Calculated properties

1. HZO (No. 7), silicon-lanthanum pair (Si_{Hf}–La_{Hf}), polar orthorhombic phase, Hf and Zr in alternate (001) planes, charge 0, spin 1/2, about C1 symmetry, nucleus: La with 8 O at 2.32 to 2.91 Å, part of the defect, 4.56 Å from the atom with the most spin: HSE06 (remark: a lower, rearranged state exists; the isotropic part lacks core polarization) lanthanum-139 principal hyperfine constant closest to zero 19.6 MHz, lanthanum-139 principal hyperfine constant A_2 (second largest in magnitude) 19.7 MHz, largest-magnitude principal value of the ¹³⁹La hyperfine tensor 46.1 MHz